Computed values

When the (110) facet of MnP-type vanadium(II) sulfide (5.5 Å thick film) is calculated with PBEsol+DMFT, the largest lasting magnetic moment of any d shell in the paramagnetic regime is 2.254 μ_B and the maximum equal-time d-shell moment is 2.736 μ_B.
When Al at the Ga position (Al$_{\mathrm{Ga}}$) (14-fold site) in MnCo$_{4}$Ga$_{3}$ (R$\bar{3}$m, rhombohedral) (sublattice concentration 1/12) is calculated with PBEsol+DMFT, the largest lasting magnetic moment of any d shell in the paramagnetic regime is 3.358 μ_B and the maximum equal-time d-shell moment is 3.551 μ_B.
We ran PBEsol+DMFT on Pt substituting for Ru in RuO2 (Pa-3) (1 in 8) and found that its largest lasting magnetic moment of any d shell in the paramagnetic regime is 0.985 μ_B and its maximum equal-time d-shell moment is 1.912 μ_B.
We ran PBEsol+DMFT on Mo$_{2}$Rh$_{3}$Co$_{3}$ (P$\bar{6}$m2, hexagonal) and found that its largest lasting magnetic moment of any d shell in the paramagnetic regime is 0.419 μ_B and its maximum equal-time d-shell moment is 1.798 μ_B.